Simulation summary

Compound & Symmetry & System & Functional & Remark & Result \\
\hline
Mn2Co4SnSb & R-3m & - & r2SCAN meta-GGA & - & highest spin moment of any atom 3.455 μ_B \\
Pb₂Ti₄O₉F₂ & C2/m & sheared by +3.38% between the [010] and [100] axes & PET-OMAD-S (machine-learned potential) & - & energy difference ΔE with respect to the unstrained lattice 2.348 meV/atom; shear stress component 1.810 GPa \\
PdAgCuSb & P3m1 & - & DFT (PBE) & doubtful & Fermi velocity averaged over the Fermi surface 7.284 10⁵ m/s \\
zinc indium selenide & I4̄ & +1% equibiaxial strain in (001) & DFT (PBEsol) & - & lowest zone-center optical phonon frequency (negative if imaginary) 65.30 1/cm \\